- Au1 Cu3 Li6 in C2: r2SCAN average distance from the Li site to its 12 nearest neighbors 2.690 angstrom
- Ag1 Cu1 Fe2 Li6 in Cm: r2SCAN average distance from the Li site to its 12 nearest neighbors 2.813 angstrom
- Au1 Li3 Zn1 in C2/c: r2SCAN average distance from the Li site to its 12 nearest neighbors 2.770 angstrom